Simulation summary

Formula  Symmetry  Case  Functional  Mean density of states in a window of roughly ±0.4 eV centred on EF [states/eV per atom]
tetragonal V5RuGe2 (vanadium ruthenium germanide)  P-4m2  Pd replacing Ru (Pd_{Ru}), 1 in 4  r2SCAN+rVV10  0.614